crystal	symmetry	case	method	remark	CBM effective mass [m0]
RuAg2O2F4	C2/m	-	rev-vdW-DF2	doubtful	2.50
trigonal BaMnP2S8	P-3, trigonal	-	N12	doubtful	0.70
Cd2Si2SbPAs2	C2	-	GLLB-SC	-	0.11
triclinic C2CuF6O6S2	P-1, triclinic	-	rVV10	doubtful	4.15
monoclinic Ba5O2S4Sr	C2/m, monoclinic	-	GGA-PBEsol	-	0.51
tetragonal AgAuCs10O4Te2	I4/mmm, tetragonal	-	HSE06	-	0.57
monoclinic HfPtS4	C2/m, monoclinic	-	r²SCAN+D3(BJ)	-	0.63
Na3LiS4	C222	-	vdW-DF3-opt1	-	0.65
orthorhombic GaInSe3	Cmc2_1, orthorhombic	free-standing 2D crystal, number of layers: 1	LDA	-	0.21
orthorhombic Br3KSr	Cmcm, orthorhombic	-	HISS+SOC	-	0.36
HfS2	C2/m	-	AK13	doubtful	0.68
orthorhombic Li2S2SeSn	Cmc2_1, orthorhombic	-	r²SCAN	doubtful	0.52